Simulation summary

bare Ru(0001) surface relative to amorphous SiO2 with 4.1 OH nm⁻², initial uptake of tricarbonyl(1,3-cyclohexadiene)ruthenium after the inhibitor acetic acid (100 Pa; a layer with a one-molecule gap in each cell wherever it stays), p_precursor = 10 Pa; transition-state theory on optB88-vdW//r2SCAN+rVV10 (no better than guessing on published processes) (remark: r2SCAN+rVV10 missed its lab check on sticking probabilities; first steps on ideal surfaces, not a film's selectivity; one patch of a glass that a learned potential made; the slab has a lower form; this approach missed its lab check on selectivity; uptake on Ru(0001) is rough); log10(R_Ru(0001)/R_SiO2) for uptake at 150 °C: -10.0